Calculated properties

the Fm-3m PbSe(110)/F-43m ZnS(110) heterointerface was studied in r2SCAN+rVV10 with HSE06 band edges, where its valence band lineup (PbSe measured from ZnS) equals 1.22 eV.

the Ia-3 Sc2O3(110)/P213 RuSi(110) heterointerface was studied in r2SCAN+rVV10 with HSE06 band edges, where its valence band lineup (Sc2O3 measured from RuSi) equals -4.00 eV and its conduction band lineup (Sc2O3 measured from RuSi) equals 0.99 eV.